Calculated properties

PET-OMat-S (machine-learned potential) gives MoVZrGe2 (Pmc21) a transverse speed of sound in a polycrystal of 3.167 km/s and an elastic Debye temperature of 413.3 K.
LDA predicts that a neutral Pd-on-Sc antisite (PdSc) in NiPdScMg (F-43m) (32-atom supercell, referenced to the pure elements) (remark: doubtful: it includes the strain energy of another functional's geometry) has a defect formation energy of 1.17 eV.
r2SCAN predicts that SnCuScS3 (P21/m) has a calculated widest gap near the Fermi level of 1.041 eV and a calculated gap between filled and empty levels of 1.041 eV.
r2SCAN+D3(BJ)-ATM gives a Re substitutional on W (ReW) in AlWO4 (C2/m) (1 out of 6) (remark: doubtful: it includes the strain energy of another functional's geometry) a substitution energy of 1.90 eV.
MACE-MPA-0 (machine-learned potential) gives Ga2Cu3Sc (P63/mmc) a bulk modulus of 101 GPa.
LDA gives the (110) surface plane of InAg2Zr (P4mm) (slab thickness = 6.8 Å) a work function of 4.18 eV.
rMS-RPBEl gives the (001) surface plane of MnCr5Ta6 (Immm) (slab thickness = 13.0 Å) a density of states within about 0.2 eV of the Fermi level of 1.071 states/eV per atom.
r2SCAN+rVV10 predicts that P substituting for O in Fe2O3 (R-3c) (1 in 24) (remark: doubtful: the cells may be in different spin or electronic states, so their differences needn't come from the stated change) has a net spin moment of the cell of 69 μB.
PBEsol gives the (100) surface of Ba2SbSnP (P21/m) (14.7 Å film) a surface energy of 0.28 J/m2.
r2SCAN gives an Os substitutional on Ru (Os_Ru) in half-Heusler RuVSb (F-43m) (1 out of 8) a substitution energy of 0.41 eV.
r2SCAN predicts that Hg2Cd3Se2Te3 (Cm) has a volume of 32.8 Å³/atom.
HSE06 gives AlScMg3SiO8 (Cm) a volume of 10.3 Å³/atom.